crystal  case  theory  remark  segregation energy from a substitutional site in bulk NiSi (negative if bound) [eV]
Cu substituting for Si at the coincidence interface of Pnma NiSi(010) with Ta-terminated WC-type TaN(0001)  substituting on the most compressed Si site, one solute atom per 1.42 nm², matched at 5:19 surface cells, rotated by 7.4°, TaN strained by 3.5% and -3%  r2SCAN  not checked against measurements; an idealized interface, with no sites tried inside the TaN  0.84
substitutional Ru on Ni sites at the (011) twin boundary of MnP-type NiSi  segregation site: most open Ni, boundary area per solute atom = 0.66 nm²  r2SCAN  not checked against measurements  -0.04
Al-for-Ni substitution at the bilayer-graphene/Pnma NiSi(010) coincidence interface  substituting for Ni 0.9 Å from the interface plane, one solute atom per 1.13 nm², matched at 4:21 surface cells, rotated by 12.6°, graphene strained by 2.4% and 1%  r2SCAN+rVV10  not checked against measurements; an idealized interface, with no sites tried inside the graphene; the solute relaxes over 1 Å off that site  -1.70